Crystal & Space group & System & Functional & Remark & Result \\
\hline
LiMgAuSe2 & Pccm & - & SevenNet-l3i5 (machine-learned potential) & without LO-TO splitting & highest Γ-point phonon frequency 314 1/cm \\
CsCl-type InLa & - & - & HSE03 & - & density of states within about 0.2 eV of the Fermi energy 0.352 states/eV per atom; mean magnitude of the group velocity on the Fermi surface 4.875 10⁵ m/s \\
La2Pd2SnAs & P-6m2 & on the lattice of La2Pd2GeAs & rev-vdW-DF2 & - & calculated energy band gap 0.00 eV \\
Ti2TaAl5 & Pmmm & - & r2SCAN+rVV10 & - & volume per atom 15.8 Å³ per atom \\